Compound; System; Method; Remark; Excess energy of Pt on a substitutional site over the most favorable Pt configuration there [eV]; ΔE(Pt_Cu–V_Cu) vs. the lowest-energy Pt configuration there [eV]
Pt diffusion along the coincidence interface of Cu(111) with bcc Ta(110); 14:10 surface unit cells, twist angle 10.2°, in-plane strain in Ta of 3.1% and -2.7%; DFT-PBEsol; "the same calculation in r2SCAN missed its lab check; an idealized interface"; 0.00; 0.58